Task: estimate the r2SCAN+rVV10 result for a surface N atom (bonded to 2 H and Si, and to Zr of the adsorbate; 0.2 Å above the adsorbate-free surface's top heavy atom) beside the adsorbed product of the step N-H* + Zr(NMe2)4 → N-Zr(NMe2)3* + HNMe2 on β-Si3N4 (0001) with surface densities of 6.0 nm⁻² for NH2 and 6.0 nm⁻² for NH (adsorbed at a surface density of 0.67 × 10¹⁴ per cm²) (remark: the product may have lower forms).
Answer: shortest bond length N-H 1.01 Å, longest bond length N-H 1.02 Å, bond length N-Si 1.76 Å and bond length N-Zr (to the adsorbate) 2.65 Å